First-principles data

We ran PET-OMat-S (machine-learned potential) on C3 Nb1 Ta2 (I4/mmm, No. 139) and found that its E_f is -0.60 eV atom⁻¹.
When the (100) facet of anti-Ruddlesden-Popper Ca4P2O (4.5 Å film) is calculated with GGA-PBEsol, the theoretical minimum direct energy gap is 1.127 eV.
When the (110) surface of MnFePdNi (P4mm) (5.7 Å film) is calculated with GGA-PBEsol, the WF is 4.58 eV.
We ran GGA-PBE on the (110) facet of Al1 Cu1 In1 (F-43m, No. 216) (8.6 Å film) and found that its theoretical VBM–CBM gap is 0.00 eV.
When a neutral Mg vacancy (site 1 of 2) in Mg2GeSiN4 (Pc) (32-atom cell) is calculated with HSE03, the theoretical maximum gap around the Fermi energy is 3.285 eV, the theoretical HOMO-LUMO energy gap ΔEHL is 0.061 eV, the total spin moment ms of the cell is 2 μ_B and the highest spin magnetic moment among all atomic sites is 0.456 μ_B.
Experimentally, SiC (P63mc) has a formation enthalpy of -66.6 kJ/mol (4H). When 4H-SiC (P63mc) is calculated with DFT-LDA (remark: doubtful: it includes the strain energy of another functional's geometry), the E_f is -0.28 eV atom⁻¹.
When In3 La1 (Pm-3m, No. 221) is calculated with GGA-PBE (remark: doubtful), the avg. Fermi velocity vF is 4.827 10⁵ m/s.
We ran GGA-PBEsol on H2Zn4AsPO10 (P1) (remark: doubtful) and found that its hole effective mass (harmonic mean over directions) is 2.789 mₑ.
We ran r²SCAN on Al1 B3 N4 (P6_3mc, No. 186) and found that its E_f is -1.16 eV atom⁻¹.
We ran GGA-PBE on the (100) surface of HfTiO4 (I-4m2) (3.9 Å film) and found that its electron affinity χ is 3.59 eV.
When the (100) facet of Al2 Ga1 In1 N4 (I-4, No. 82) (9.2 Å film) is calculated with GGA-PBE, the theoretical minimum direct energy gap is 0.564 eV.
Experiment gives N1 Ti1 (Fm-3m) a formation enthalpy of -338.1 kJ/mol (cubic, 298 K). When N1 Ti1 is calculated with SevenNet-0 (machine-learned potential), the E_f is -1.80 eV atom⁻¹.
We ran GGA-PBEsol on Ag2 Cr3 S5 Se1 Te1 (P3, No. 143) and found that its electronic density of states near the Fermi level (within about 0.4 eV) is 0.445 states/eV per atom, its spin polarization P close to the Fermi level is 70.97 % and its highest spin magnetic moment among all atomic sites is 0.695 μ_B.
When Ba3 Ca1 O12 Ti4 (Im-3m, No. 229) is calculated with PBEsol+U, the theoretical VBM–CBM gap is 2.05 eV.
We ran PBE+D3(BJ) on a film, in (0001) orientation, of K (about 8 Å thick, with Na for the outermost K) and found that its electronic density of states near the Fermi level (within about 0.2 eV) is 0.804 states/eV per atom.
When the (100) facet of As2 Ba1 Ca2 (Cmc2_1, No. 36) (4.6 Å film) is calculated with GGA-PBEsol, the E_vac − E_VBM is 3.18 eV.
We ran LDA (VWN) on Cd3 Mg3 Se1 Te5 (P3m1, No. 156) and found that its theoretical maximum gap around the Fermi energy is 0.931 eV and its theoretical HOMO-LUMO energy gap ΔEHL is 0.931 eV.
We ran GGA-PBEsol on the (11-20) surface of CoAgCu (P3m1) (5.3 Å film) (remark: not the ground state) and found that its E_surf is 1.53 J m⁻².
We ran PET-OMat-S+D3(BJ) (machine-learned potential) on the point defect B_Si (6-fold site) in ordered Ge1.5Si1.5N4 (Imm2, No. 44) (1 in 6) and found that its ΔE_sub is 3.43 eV.
We ran SevenNet-0+D3(BJ) (machine-learned potential) on the point defect Va_Ga^0 in ordered In0.5Ga0.5N (Pmc2_1, No. 26) (32-atom cell, from the pure elements) and found that its formation energy is 7.53 eV.
When GeSi4C4Sn (P3m1) is calculated with GGA-PBE, the unit-cell parameter a is 3.299 Å and the c is 14.19 Å.
We ran optB88-vdW on HfAl4NbC6 (C2/m) (remark: doubtful: it includes the strain energy of another functional's geometry) and found that its mixing enthalpy with respect to C2/m Hf5NbC6 and C2/m Al5NbC6 is 76.99 meV per atom.
When the point defect Rb_Au^0 in Au1 Rb1 Se1 (Cmcm, No. 63) (under +1.5% of biaxial strain in the (001) plane, 24-atom cell, from the pure elements) is calculated with vdW-DF-cx (remark: doubtful: it includes the strain energy of another functional's geometry), the formation energy is -0.39 eV.
We ran DFT-LDA on the point defect Sn_C^0 (next to 4 Si) in ordered Sn0.2Si0.8C (I-4, No. 82) (40-atom cell, from the pure elements) (remark: doubtful: it includes the strain energy of another functional's geometry) and found that its formation energy is 5.61 eV.